First-principles data

* ZrSbSe [#71], (100) surface, 7.5 Å thick layer: DFT-LDA (remark: doubtful: it includes the strain energy of another functional's geometry) specific surface energy 1.32 J/m2
* LaTiGe [P4/nmm], (100) surface, 4.1 Å film: r²SCAN (remark: doubtful: it includes the strain energy of another functional's geometry) specific surface energy 1.19 J/m2
* TlInF3 [#12], (110) surface, 8.4 Å thick layer: r2SCAN+SOC (remark: doubtful: it includes the strain energy of another functional's geometry) specific surface energy 0.24 J/m2
* uranium oxyselenide [#129], (100) surface, 3.8 Å thick layer: PBEsol+SOC specific surface energy 0.59 J/m2
* Hf2RuZn [#123], (110) surface, 13.6 Å thick layer: DFT-LDA (remark: doubtful: it includes the strain energy of another functional's geometry) specific surface energy 2.07 J/m2
* PtPd5 [C2/m], (010) surface, 4.1 Å film: EAM (force field) specific surface energy 1.87 J/m2
* Ta5Nb2 [#139], (101) surface, 9.7 Å thick layer: SevenNet-l3i5 (machine-learned potential) specific surface energy 2.29 J/m2
* Ag2Cu3 [#139], (101) surface, 8.2 Å thick layer: EAM (force field) specific surface energy 1.42 J/m2
* AgHg2AlSe4 [I-42m], (100) surface, 15.0 Å film: r²SCAN specific surface energy 0.32 J/m2
* CsRbTlBi [Imm2], (010) surface, 15.7 Å film: DFT-LDA (remark: doubtful: it includes the strain energy of another functional's geometry) specific surface energy 0.28 J/m2
* Cd5SSe4 [#119], (100) surface, 8.5 Å thick layer: SCAN+rVV10 (remark: doubtful: it includes the strain energy of another functional's geometry) specific surface energy 0.45 J/m2
* MgZnIn [#187], (11-20) surface, 11.6 Å thick layer: PET-OMat-S (machine-learned potential) specific surface energy 0.51 J/m2
* Cu4ZrS4 [#121], (001) surface, 5.3 Å thick layer: DFT-LDA (remark: doubtful: it includes the strain energy of another functional's geometry) specific surface energy 0.51 J/m2
* MnNi3 [#139], (100) surface, 8.8 Å thick layer: GAM (remark: doubtful: it includes the strain energy of another functional's geometry) specific surface energy 2.05 J/m2
* TaNbWSi6 [#42], (010) surface, 8.0 Å thick layer: HSE (remark: doubtful: it includes the strain energy of another functional's geometry) specific surface energy 2.28 J/m2
* YPdAs2 [#129], (100) surface, 12.0 Å thick layer: GGA-PBEsol (remark: doubtful: the cells may differ in a second way, such as a distortion that only some of them made, so their differences needn't come from the stated change) specific surface energy 1.18 J/m2
* TiMnIrZn [#216], (110) surface, 6.3 Å thick layer: r2SCAN+rVV10 (remark: doubtful) specific surface energy 2.15 J/m2
* Sr2PdZn [#160], (11-20) surface, 8.8 Å thick layer: r2SCAN+SOC (remark: doubtful: it includes the strain energy of another functional's geometry) specific surface energy 0.64 J/m2
* Nb2VWC3 [#160], (11-20) surface, 6.1 Å thick layer: PET-MAD-S 1.6 (machine-learned potential) specific surface energy 2.96 J/m2
* NaO2Cl [C2/c], (100) surface, 11.6 Å film: HSE specific surface energy 0.15 J/m2
* Heusler TaNi2Ga, (110) surface, 4.2 Å thick layer: HSE (remark: doubtful: it includes the strain energy of another functional's geometry) specific surface energy 2.07 J/m2
* Hf2Zr3C5 [#12], (100) surface, 19.0 Å thick layer: HISS (remark: doubtful: it includes the strain energy of another functional's geometry) specific surface energy 4.30 J/m2
* YMn2PN [#63], (100) surface, 5.4 Å thick layer: HSE (remark: doubtful: it includes the strain energy of another functional's geometry) specific surface energy 1.46 J/m2
* Pd8InGa2 [#71], (001) surface, 18.2 Å thick layer: GGA-PBEsol specific surface energy 1.69 J/m2